With r2SCAN meta-GGA, we obtain for Ti8C3N4 in R-3m (spin-orbit: if heavy) a logarithmic moment ω_log of the Eliashberg spectral function at the r2SCAN level, after any spin-orbit correction of 41.1 meV and a λep⟨(ħω)²⟩ in r²SCAN, including any correction for spin–orbit coupling of 730 meV².
With r2SCAN meta-GGA, we obtain for ZrGeSi in Cmcm, orthorhombic (spin-orbit: if heavy) a logarithmic moment ω_log of the Eliashberg spectral function at the r2SCAN level, after any spin-orbit correction of 22.4 meV and a product λ⟨ω²⟩ of EPC constant and mean square phonon frequency of 140 meV².
Calculations on La6ZnSi2 in Ama2, orthorhombic (spin-orbit: if heavy) with r2SCAN meta-GGA yield a logarithmic moment ω_log of the Eliashberg spectral function at the r2SCAN level, after any spin-orbit correction of 7.2 meV, a London magnetic penetration depth of the defect-free crystal (r2SCAN plus any SOC correction) of 158 nm, a coherence length ξ of the defect-free superconductor from r2SCAN, with any correction for spin-orbit interaction of 13 nm, a relative spread of the superconducting gap over the Fermi surface (r2SCAN, with any SOC correction) of 18 %, a λep⟨(ħω)²⟩ in r²SCAN, including any correction for spin–orbit coupling of 126 meV² and a thermodynamic critical field μ₀H_c(T = 0 K) of 116 mT.